Simulation summary

In experiments on BiF3 (phase not stated), the formation enthalpy is -217.6 kcal/mol, or -2.359 eV/atom (298 K).
Q: What does DFT (r2SCAN) give for BiF3 in P-3c1, No. 165?
A: The ΔEf is -2.60 eV atom⁻¹.

Q: What does DFT (PBEsol) give for an Y substitutional on Zr (Y_Zr) (11-fold site) in Bi2Zr6As in P31m, No. 157 (1 in every 18 substituted)?
A: The near-Fermi-level density of states (DOS, window half-width ≈ 0.4 eV) is 0.802 states/eV per atom.

Q: What does PET-OMat-S (machine-learned potential) give for the neutral P vacancy (V_P) in AgKRbP in P2_1/m, No. 11 (32-atom simulation cell, with respect to the elemental phases)?
A: The E_form is 2.18 eV.

Task: estimate the DFT (r2SCAN) result for a Te substitutional on Cl (Te_Cl) in Cs4HClBr2 in P2/m, No. 10 (1 in every 4 substituted).
Answer: total spin magnetic moment of the cell 1 μB

Q: What does r2SCAN+SOC give for the neutral Br vacancy (V_Br) in CsO4Br in I4_1/amd, No. 141 (24-site supercell)?
A: The max. abs. orbital moment on a single atom is 0.003 μB.

Q: What does HSE12s give for a Mg substitutional on Ag (Mg_Ag) in a sheet of TcAg2Br6 (1 in every 8 substituted)?
A: The near-Fermi-level density of states (DOS, window half-width ≈ 0.4 eV) is 0.391 states/eV per atom.

As measured, undoped Ta2O5 (phase not stated) has a band gap of 4.2 eV (300 K).
Task: estimate the DFT (r2SCAN) result for Ga substituting for Ta in B-Ta2O5 in C2/c (8.33% Ga) (remark: doubtful).
Answer: calculated largest gap near EF 2.370 eV

Q: What does DFT (LDA) give for the (100) surface of NiNbGe in Pnma, No. 62 (thickness t = 9.4 Å)?
A: The near-Fermi-level density of states (DOS, window half-width ≈ 0.2 eV) is 0.944 states/eV per atom.

Q: What does PET-MAD-S 1.6 (machine-learned potential) give for the (010) surface of CrV in Cmmm, No. 65 (thickness t = 8.3 Å)?
A: The γ_surf is 3.18 J/m2.

Q: What does DFT (LDA) give for a Ga substitutional on Si (Ga_Si) (next to 6 Ti and 3 Zr) in TiZrSi in P31m, No. 157 (1 in every 9 substituted) (remark: doubtful: it includes the strain energy of another functional's geometry)?
A: The ΔE_sub is 1.35 eV.

Task: estimate the PET-OMAD-S (machine-learned potential) result for the (010) surface of AgPt in Pmmn, No. 59 (thickness t = 9.4 Å) (remark: doubtful: the cells may differ in a second way, such as a distortion that only some of them made, so their differences needn't come from the stated change).
Answer: γ_surf 1.15 J/m2

Q: What does DFT (r2SCAN) give for CdMn3Ge2 in P6/mmm, No. 191?
A: The near-Fermi-level density of states (DOS, window half-width ≈ 0.4 eV) is 0.485 states/eV per atom, the electron spin polarization in an energy window around EF is -30.37 %, the shear modulus (VRH average) is 43.56 GPa, the Hill-averaged Young's modulus is 108.8 GPa, the C11 is 110.5 GPa and the C12 is 44.42 GPa.

Task: estimate the hybrid DFT (HSE06) result for the (100) surface of NbZrNO3 in P2_1, No. 4 (thickness t = 10.0 Å).
Answer: mean nearest-neighbour distance 1.974 Å, slab thickness d between the centres of the outermost atoms 9.250 Å and min. internuclear distance 1.836 Å

Task: estimate the DFT (PBEsol) result for the (100) surface of HoRu2Ge2 in I4/mmm (8.4 Å film).
Answer: electron spin polarization in an energy window around EF -46.98 % and maximum local spin moment 3.611 μB

Task: estimate the AM05 result for the neutral Se vacancy (V_Se) in AuSc4SeS2 in P2/m, No. 10 (32-site supercell).
Answer: near-Fermi-level density of states (DOS, window half-width ≈ 0.4 eV) 0.615 states/eV per atom

Q: What does WC give for a Cd substitutional on Zn (Cd_Zn) (site 2 of 5) in Zn12CuAg3 in P4/mmm, No. 123 (doped with 8.33% cadmium)?
A: The near-Fermi-level density of states (DOS, window half-width ≈ 0.4 eV) is 0.278 states/eV per atom.

Task: estimate the DFT (r2SCAN) result for the (110) surface of Ru3Ca2O8 in C2/m, No. 12 (thickness t = 9.9 Å).
Answer: near-Fermi-level density of states (DOS, window half-width ≈ 0.2 eV) 0.282 states/eV per atom and maximum local spin moment 1.171 μB

Q: What does hybrid DFT (HSE06) give for neutral antisite Ru on the Pt sublattice (Ru_Pt) in Pt2IrRuLa8 in P2/m, No. 10 (24-atom simulation cell, with respect to the elemental phases) (remark: doubtful: it includes the strain energy of another functional's geometry)?
A: The E_form is 1.57 eV.

Q: What does DFT (PBEsol) give for a (11-20) film of CoCuSn4 (about 9 Å thick ({110} on the underlying cubic axes), with In for the outermost Sn)?
A: The vacuum work function is 4.31 eV.

Task: estimate the rev-vdW-DF2 result for the (11-20) surface of Ge6SiC in R3m, No. 160 (thickness t = 5.7 Å).
Answer: vacuum work function 4.41 eV

Q: What does r2SCAN+D3(BJ)-ATM give for the (010) surface of Ca5SrO6 in C2/m, No. 12 (thickness t = 15.4 Å)?
A: The E_vac − E_CBM is 1.15 eV.

Task: estimate the DFT (r2SCAN) result for a Pb substitutional on In (Pb_In) (site 1 of 2) in In3Te4 in R-3m, No. 166 (1 in every 12 substituted) (remark: doubtful: it includes the strain energy of another functional's geometry).
Answer: ΔE_sub 0.12 eV

Task: estimate the optB88-vdW result for the neutral S vacancy (V_S) (site 4 of 4) in Cd5MgS4Te2 in P3m1, No. 156 (36-site supercell).
Answer: calculated largest gap near EF 0.345 eV and calculated energy gap between occupied and unoccupied states 0.345 eV

Task: estimate the hybrid DFT (HSE06) result for the (101) surface of PtCo in I4_1/amd, No. 141 (thickness t = 10.0 Å) (remark: doubtful).
Answer: vacuum work function 4.50 eV